A Be atom occupying a Cu lattice site (Be<sub>Cu</sub>) in CuAl<sub>2</sub>O<sub>4</sub> spinel (1-in-4 replacement) was studied in PBEsol, where its lattice constant a equals 7.992 Å, its mean distance from the doped site to its 4 nearest neighbours equals 1.762 Å and its change in volume per atom equals -3.188 %. Ga<sub>3</sub>Al<sub>2</sub>N<sub>2</sub>Sb<sub>3</sub> (space group Cm) was studied in r2SCAN, where its lattice constant a equals 12.43 Å, its lattice constant b equals 3.886 Å, its lattice constant c equals 9.620 Å, its density equals 5.336 g/cm³, its mean distance to the nearest neighbour equals 2.232 Å and its β of the conventional cell equals 118.4 °. Within r2SCAN, a Ge atom occupying an Al lattice site (Ge<sub>Al</sub>) in Ca-Pd-Al compound Ca<sub>2</sub>PdAl<sub>3</sub> (space group R-3m) (1-in-12 replacement) is found to have a lattice constant a of 5.544 Å, a lattice constant c of 13.49 Å, a mean distance from the doped site to its 6 nearest neighbours of 2.833 Å and a change in volume per atom of -0.404 %. Al substituting for Hf in AlB2-type HfB2 (space group P6/mmm) (12.5% Al) was studied in r2SCAN, where its lattice constant a equals 3.111 Å, its lattice constant c equals 3.485 Å, its mean distance from the doped site to its 12 nearest neighbours equals 2.482 Å and its change in volume per atom equals -1.444 %. Y3InO (space group P63/mmc) was studied in r2SCAN, where its lattice constant a equals 6.804 Å and its lattice constant c equals 5.564 Å. the Ta-Mo compound Ta<sub>5</sub>Mo<sub>3</sub> (space group C2/m) was studied in r2SCAN, where its lattice constant a equals 10.29 Å, its lattice constant b equals 3.220 Å and its lattice constant c equals 9.278 Å. CdZn<sub>2</sub>STe<sub>2</sub> (space group P3m1) was studied in r2SCAN, where its lattice constant a equals 4.276 Å and its lattice constant c equals 10.40 Å. A Mg atom occupying a Zn lattice site (Mg<sub>Zn</sub>) (10-fold site) in La-Ni-Zn compound LaNi<sub>4</sub>Zn<sub>8</sub> (space group C2/m) (1-in-16 replacement) was studied in r2SCAN, where its lattice constant a equals 10.02 Å, its lattice constant b equals 8.623 Å, its lattice constant c equals 5.017 Å, its mean distance from the doped site to its 10 nearest neighbours equals 2.683 Å and its change in volume per atom equals 1.383 %. Within r2SCAN, an As atom occupying a S lattice site (As<sub>S</sub>) (next to 3 Mg and 3 Pb) in Mg<sub>2</sub>Pb<sub>3</sub>S<sub>3</sub>Se<sub>2</sub> (space group C2/m) (1-in-9 replacement) is found to have a lattice constant a of 7.025 Å, a lattice constant b of 4.052 Å, a lattice constant c of 17.11 Å, a mean distance from the doped site to its 6 nearest neighbours of 2.848 Å and a change in volume per atom of 0.164 %. A Ge atom occupying a Sb lattice site (Ge<sub>Sb</sub>) in Al<sub>6</sub>P<sub>5</sub>Sb (space group C2) (1-in-4 replacement) was studied in r2SCAN, where its lattice constant a equals 12.46 Å, its lattice constant b equals 5.609 Å, its lattice constant c equals 7.814 Å, its mean distance from the doped site to its 4 nearest neighbours equals 2.426 Å and its change in volume per atom equals -0.898 %. A Hg atom occupying an Ag lattice site (Hg<sub>Ag</sub>) in lithium silver aluminum selenide (LiAgAl<sub>2</sub>Se<sub>4</sub>) (space group I-42m) (1-in-5 replacement) was studied in r2SCAN, where its lattice constant a equals 5.545 Å, its lattice constant c equals 12.53 Å, its mean distance from the doped site to its 4 nearest neighbours equals 2.818 Å and its change in volume per atom equals 1.560 %. Within r2SCAN, a Zr atom occupying a Hf lattice site (Zr<sub>Hf</sub>) in Hf-Mn-Co compound Hf<sub>2</sub>MnCo<sub>3</sub> (space group P6<sub>3</sub>/mmc) (1-in-12 replacement) (remark: not the ground state) is found to have a lattice constant a of 4.989 Å, a lattice constant c of 7.838 Å, a mean distance from the doped site to its 16 nearest neighbours of 2.927 Å and a change in volume per atom of 0.240 %. A Cs atom occupying a Ba lattice site (Cs<sub>Ba</sub>) (12-fold site) in barium tantalum oxide (Ba<sub>2</sub>Ta<sub>2</sub>O<sub>7</sub>) (space group Cmcm) (1-in-8 replacement) was studied in r2SCAN, where its lattice constant a equals 4.050 Å, its lattice constant b equals 27.22 Å, its lattice constant c equals 5.903 Å, its mean distance from the doped site to its 12 nearest neighbours equals 2.935 Å and its change in volume per atom equals 0.027 %. Within r2SCAN, the Y-Zr-Zn compound YZrZn<sub>2</sub> (space group P4/mmm) is found to have a lattice constant a of 3.428 Å, a lattice constant c of 6.910 Å, a density of 6.358 g/cm³, a mean distance to the nearest neighbour of 2.932 Å and a shortest distance between two atoms of 2.884 Å. Within r2SCAN, platinum tin antimonide (Pt<sub>5</sub>SnSb) (space group P4/mmm) is found to have a lattice constant a of 4.010 Å and a lattice constant c of 7.659 Å. platinum boride (PtB) (space group I4/mmm) was studied in r2SCAN, where its lattice constant a equals 3.817 Å, its lattice constant c equals 7.508 Å, its density equals 12.50 g/cm³, its mean distance to the nearest neighbour equals 1.936 Å and its shortest distance between two atoms equals 1.707 Å. When PtB (hexagonal, P63/mmc) is measured, the density is 17.25 g/cm³ (theoretical density). the Sc-Ta-Cr compound ScTaCr<sub>4</sub> (space group F-43m) was studied in r2SCAN, where its lattice constant a equals 6.960 Å. Within r2SCAN, ordered In<sub>0.375</sub>Ga<sub>0.625</sub>P<sub>0.875</sub>As<sub>0.125</sub> (space group Cm) is found to have a lattice constant a of 27.13 Å, a lattice constant b of 3.975 Å and a lattice constant c of 6.911 Å. A Co atom occupying a S lattice site (Co<sub>S</sub>) (site 1 of 3) in hafnium sulfide (HfS<sub>3</sub>) (space group P2<sub>1</sub>/m) (1-in-24 replacement) was studied in r2SCAN+D3(BJ), where its lattice constant a equals 5.083 Å, its lattice constant b equals 3.603 Å, its lattice constant c equals 8.966 Å, its mean distance from the doped site to its nearest neighbour equals 2.220 Å and its change in volume per atom equals -0.160 %. the Co-Pt compound Co<sub>8</sub>Pt (space group I4/mmm) was studied in r2SCAN, where its lattice constant a equals 7.599 Å and its lattice constant c equals 3.562 Å. Within r2SCAN, Ti<sub>3</sub>GeC (space group Cmcm) is found to have a lattice constant a of 3.191 Å, a lattice constant b of 10.51 Å, a lattice constant c of 8.257 Å, a density of 5.474 g/cm³, a mean distance to the nearest neighbour of 2.228 Å and a shortest distance between two atoms of 2.122 Å. Within r2SCAN, the Pt-Au compound PtAu<sub>3</sub> (space group Pmm2) is found to have a lattice constant a of 2.880 Å, a lattice constant b of 4.800 Å and a lattice constant c of 4.902 Å. A Sc atom occupying a Zr lattice site (Sc<sub>Zr</sub>) (6-fold site) in hexagonal ZrO (16.7% Sc-doped) was studied in r2SCAN, where its lattice constant a equals 5.311 Å, its lattice constant c equals 3.125 Å, its mean distance from the doped site to its 6 nearest neighbours equals 2.239 Å and its change in volume per atom equals -1.131 %. A Sb atom occupying a Co lattice site (Sb<sub>Co</sub>) in Fe-Co-Ga compound FeCo<sub>2</sub>Ga (space group Fm-3m) (1-in-16 replacement) was studied in r2SCAN, where its lattice constant a equals 5.756 Å, its mean distance from the doped site to its 8 nearest neighbours equals 2.645 Å and its change in volume per atom equals 4.566 %. A vanadium atom occupying a Ti lattice site in tetragonal PbTiO<sub>3</sub> (space group P4mm) (8.33% V-doped) was studied in HSE06, where its lattice constant a equals 3.803 Å, its lattice constant c equals 4.709 Å, its mean distance from the doped site to its 5 nearest neighbours equals 1.901 Å and its change in volume per atom equals 0.345 %. Within r2SCAN, a Si atom occupying an As lattice site (Si<sub>As</sub>) (site 4 of 4) in Ga<sub>3</sub>Al<sub>3</sub>P<sub>2</sub>As<sub>4</sub> (space group Pm) (1-in-8 replacement) (remark: doubtful: the k-mesh, or the interpolation on it, may be too coarse) is found to have a lattice constant a of 5.669 Å, a lattice constant b of 3.903 Å and a mean distance from the doped site to its 4 nearest neighbours of 2.419 Å. Pd substituting for Sn in rutile SnO2 (space group P42/mnm) (25% Pd) was studied in HSE06, where its lattice constant a equals 4.687 Å, its lattice constant c equals 3.172 Å, its mean distance from the doped site to its 6 nearest neighbours equals 1.998 Å and its change in volume per atom equals -3.333 %. α-Sn was studied in r2SCAN, where its lattice constant a equals 6.566 Å. When it is measured, a = 6.491 Å (cubic (FCC lattice)). Within r2SCAN, the V-Mo-Cr compound V<sub>4</sub>MoCr<sub>3</sub> (space group Pmmm) is found to have a lattice constant a of 2.945 Å, a lattice constant b of 4.182 Å and a lattice constant c of 8.257 Å. L12 Fe<sub>3</sub>Pt was studied in r2SCAN, where its lattice constant a equals 3.744 Å. As measured, Fe3Pt (Pm-3m) has a = 3.72 Å. An As atom occupying a Te lattice site (As<sub>Te</sub>) (site 2 of 2) in NbWSe<sub>3</sub>Te (space group P3m1) (1-in-6 replacement) was studied in r2SCAN+rVV10, where its lattice constant a equals 3.429 Å, its lattice constant c equals 26.43 Å, its mean distance from the doped site to its 3 nearest neighbours equals 2.524 Å and its change in volume per atom equals -1.081 %. Within r2SCAN, a Se atom occupying a P lattice site (Se<sub>P</sub>) in lanthanum yttrium phosphide (LaYP<sub>2</sub>) (space group R-3m) (25% Se-doped) is found to have a lattice constant a of 4.155 Å, a lattice constant c of 20.51 Å, a mean distance from the doped site to its 6 nearest neighbours of 3.052 Å and a change in volume per atom of 0.688 %.